Computed values

Q: What does PBEsol give for Si: the Si(001) surface with 1 B and 1 C added, structure 4a8a51?
A: The E_rel (start = 0) is 0.28 eV.